amorphous Al2O3 with 7.2 OH per nm², reaction O-[C6H15Si]* + MoO2Cl2 → O-MoOCl2(O[C6H15Si])* at a full inhibitor layer of butyl(dimethylamino)dimethylsilane (bound by SiMe2(nBu)(NMe2) + H* → SiC6H15* + C2H7N; 2.7 per nm²), less one molecule per cell,, 1.11 nm² cell, gas at 10 Pa; transition-state theory on HSE06-D3(BJ)//r2SCAN+rVV10 (remark: not checked against measurements; an unconfirmed saddle; one patch of a glass that a learned potential made; the product can fall back, so it assumes a further step that takes 1 s; the reference layer relaxed to a lower form; the slab has a lower form; with estimated vibrations); log10 of the net rate per site in s⁻¹ at 250 °C, ignoring competing reactions: -3.0; log10 of the net rate per site in s⁻¹ at 400 °C, ignoring competing reactions: -4.1; log10 of the net rate per site in s⁻¹ at 550 °C, ignoring competing reactions: -5.9